Calculated properties

NbVNi6 in C2/m / MACE-MPA-0 (machine-learned potential) / minimum optical phonon frequency ω_min at the Γ point (imaginary modes negative) 134.0 cm^-1